DFT results

Formula & Symmetry & System & Functional & Defect formation energy [eV] \\
\hline
SnCdTe2 & R-3m & point defect V_Cd^0, 28-atom cell, μ_i = μ_i(pure element) & PET-MAD-S 1.6 (machine-learned potential) & 0.7 \\
HfZrGe2O8 & I-4 & point defect Zr_Ge^0 (site 1 of 2), 24-atom cell, μ_i = μ_i(pure element) & PBEsol & -4.6 \\